With HSE06, we obtain for the neutral Br self-interstitial in BiInTl2Br6 (R3) (30-atom host supercell, chemical potentials taken from the elemental phases) (remark: doubtful: it includes the strain energy of another functional's geometry) a formation enthalpy of -0.19 eV.
Calculations on a (0 0 1) slab of W5V4 (C2/m) (19.5 Å slab) with HSE06 yield a calculated band gap of 0.00 eV.
Calculations on ZnAlInSiN4 (I-4) with r2SCAN yield a cell volume per atom of 11.5 Å3/atom.
With r2SCAN, we obtain for a neutral S vacancy (site 2 of 3) in Pb8S5Se3 (P-1) (32-site supercell) an average outward breathing displacement of the defect's nearest neighbours of -0.064 angstrom and a largest atomic shift in the host crystal of 0.102 angstrom.
Calculations on CoTeO3 (Pnma) with N12 (remark: not the ground state) yield a largest local spin magnetic moment μ_spin of 2.488 Bohr magnetons.
With CHGNet 0.3.0 (machine-learned potential), we obtain for a (10-10) slab of TlMg2 (P-62m) (7.0 Å slab) a specific surface energy of 0.26 J/m2.
Calculations on a (0 1 0) slab of Fe3B4 (Immm) (7.4 Å slab) with r2SCAN yield a net magnetization of 0.67 Bohr magnetons per atom.
Calculations on RhTi7 (Immm) with vdW-DF2 (remark: doubtful: it includes the strain energy of another functional's geometry) yield a ΔEf of -0.18 eV per atom.
With PBEsol, we obtain for V substituting for Nb (site 2 of 3) in Nb5Ir4Zn (P4/mmm) (1 in 20) an energy of substitution of 0.27 eV.
With AM05, we obtain for a (100)-oriented film of Ni8Pt2Fe (thickness: approx. 12 Å, indexing: ordered cell, substitution: Pd for outermost Pt) a WF of 4.29 eV.
Calculations on a (0 0 1) slab of zinc diarsenide (ZnAs2) (P4_32_12) (4.8 Å slab) with HSEsol yield an ionisation energy of 5.29 eV.
With HSE06+D3, we obtain for a nanosheet of AlCdCl4 (P-1) (2 monolayers) an electron affinity of 3.12 eV.
With HSE06, we obtain for a neutral interstitial H atom in Al5AsSb4 (I-4) (40-site supercell) a calculated largest energy gap near the Fermi level of 0.903 eV, a calculated energy gap between occupied and unoccupied states of 0.663 eV, a total spin magnetic moment of the cell of 1 Bohr magnetons and a largest local spin magnetic moment μ_spin of 0.325 Bohr magnetons.
Calculations on Sn2Nb3Hf3 (R-3) with r2SCAN yield a mass density of 10.88 g/cm³, an average nearest-neighbour interatomic distance of 2.713 angstrom, a unit-cell edge length a of 7.677 angstrom, a c-axis length of 18.87 angstrom and a mean interatomic distance between tin and its 12 nearest neighbouring atoms of 3.040 angstrom.
Calculations on a neutral W vacancy (site 2 of 3) in W5Mo3 (P4/mmm) (32-atom cell) with HISS yield a density of states within about 0.4 eV of the Fermi energy of 0.396 states/eV per atom.
With r2SCAN+SOC, we obtain for a Mg-for-In substitution in InRhIrTi (I-4m2) (substitution level 1/8) an energy of substitution of -0.22 eV.